DFT results

monoclinic gallium oxide, point defect As<sub>Ga</sub>, charge +1, spin 1/2, on the Ga site with 4 O at a mean 1.84 Å, about Cs symmetry, nucleus: Ga with 6 O at 1.93 to 2.07 Å, 3.35 Å from the atom with the most spin, mean of 2 alike; HSE06 (remark: this charge is never the stable one; the isotropic part lacks core polarization); ⁶⁹Ga A-tensor eigenvalue of least magnitude: 33.7 MHz; ⁶⁹Ga principal hyperfine coupling constant (second largest in magnitude): 33.9 MHz; gallium-69 hyperfine parameter along the principal axis of strongest coupling: 42.1 MHz
clean Mo(110) surface, band of the scissor of NH2 bonded to Mo and N (one mode per cell) at the reacting site after the step N2H4 → NHNH2* + H* (N2H4 dissociates at a bond to H), cell area 1.1 nm²; rev-vdW-DF2 (remark: such values missed their lab check in r2SCAN+rVV10; the product may have lower forms); wave number (harmonic): 1541 cm⁻¹